Calculated properties

formula & symmetry & case & theory & remark & result \\
\hline
CoCuAl & F-43m & (110) surface, 7.9 Å film & DFT-r2SCAN & doubtful: the cells may differ in a second way, such as a distortion that only some of them made, so their differences needn't come from the stated change & magnetization M 0.5 μB per atom \\
CdInGaSe4 & I-4 & - & MACE-MPA-0+D3(BJ) (machine-learned potential) & - & c44 25.80 GPa; highest Gamma-point phonon wavenumber of the calculated cell 229.4 cm⁻¹; polycrystalline Poisson's ratio ν (Hill average) 0.290; aggregate compressional wave velocity VP 3.387 km s⁻¹; transverse sound velocity vt of the polycrystalline aggregate 1.841 km s⁻¹; Debye temperature from elastic constants 203.7 K \\